Computed values

We ran ωB97M-V/SMD//B3LYP-D4 on the first transition state in the aqueous cleavage of the Ge-Ge bond of Ge(GeH3)(OH)2-GeH3 (a cluster model of germanium) by HF with HCl (3 further explicit waters, etchant at 1 mol/L, its parts already together, associative path; at this point: Ge-F forms and 3 H transfers) and found that its Ge-Ge Wiberg bond order (bond to the leaving group) is 0.94, its intrinsic atomic orbital (IAO) charge on the Ge center is 0.86 e, its partial charge on the leaving germanium from intrinsic atomic orbital analysis is 0.31 e and its Ge-F WBO (bond being formed) is 0.18.